Simulation summary

Ca3PdAl3Ge2 (P-62m) by GGA-PBEsol → ΔHf -0.7 eV/atom
Na3AsS4 (Pmn21) by PET-MAD-S 1.6 (machine-learned potential) → ΔHf -0.9 eV/atom
Cs4Cu2SbBi (Amm2) by MACE-MPA-0 (machine-learned potential) → ΔHf -0.2 eV/atom
Cu3AgSi2S2Se4 (P1) by GGA-PBEsol → ΔHf -0.3 eV/atom
Zr3NbCo8 (R3m) by r2SCAN meta-GGA → ΔHf -0.1 eV/atom
Ca2PtAl3 (R-3m) by r2SCAN meta-GGA → ΔHf -0.7 eV/atom
Ag2Pt2AlGa (Pm) by r2SCAN meta-GGA → ΔHf -0.4 eV/atom
Mg6S5Se (C2/m) by HSE06 hybrid DFT → ΔHf -1.6 eV/atom
Nb5Cr4Fe (P4/mmm) by HSE06 hybrid DFT (remark: doubtful: it includes the strain energy of another functional's geometry) → ΔHf 0.3 eV/atom
Sc2BiSbTe6 (Pm), sheet, 1 layer by TM (remark: doubtful: it includes the strain energy of another functional's geometry) → ΔHf -0.7 eV/atom
BaPb2Zr3O9 (C2) by optB86b-vdW (remark: doubtful: it includes the strain energy of another functional's geometry) → ΔHf -3.0 eV/atom
Zr2RuZn (P4/mmm) by DFT-LDA (remark: doubtful: it includes the strain energy of another functional's geometry) → ΔHf -0.4 eV/atom
Ga4BAs4Sb (R3m) by PET-OMat-S (machine-learned potential) → ΔHf -0.1 eV/atom
Mo2O3 (R-3c) by r2SCAN meta-GGA → ΔHf -1.9 eV/atom
CsCu2Cl2I (P21/m) by HSE06 hybrid DFT → ΔHf -1.1 eV/atom
MgZn5Ge3O12 (P1) by PBEsol+D3(BJ) (remark: doubtful: it includes the strain energy of another functional's geometry) → ΔHf -1.7 eV/atom
Mg5ZnGa4 (P4/mmm) by HSE06 hybrid DFT (remark: doubtful: it includes the strain energy of another functional's geometry) → ΔHf -0.1 eV/atom
Ba4AuAg2 (C2/m) by GGA-PBEsol → ΔHf -0.3 eV/atom
Pd6CoAl2 (Fmmm) by SOGGA (remark: doubtful: it includes the strain energy of another functional's geometry) → ΔHf -0.5 eV/atom
Sc5Co4Pd (P4/mmm) by DFT-LDA (remark: doubtful: it includes the strain energy of another functional's geometry) → ΔHf -0.5 eV/atom
HfCoGe (Pnma) by MACE-MPA-0 (machine-learned potential) → ΔHf -0.7 eV/atom
ZrSnMoSe6 (P-31c) by r2SCAN+rVV10 (remark: doubtful: it includes the strain energy of another functional's geometry) → ΔHf -0.7 eV/atom
Mg4PdPtH8 (Cmmm) by SevenNet-0 (machine-learned potential) → ΔHf -0.2 eV/atom
Ba3SnCl2 (Immm) by MS-B86bl (remark: doubtful: it includes the strain energy of another functional's geometry) → ΔHf -1.5 eV/atom